1. KO<sub>6</sub>ScTi<sub>2</sub> (Amm2): MACE-MPA-0 (machine-learned potential) E<sub>f</sub> -3.03 eV per atom
2. AgBiO<sub>2</sub> (P4mm): GGA-PBEsol cell volume per atom 14.9 Å³ per atom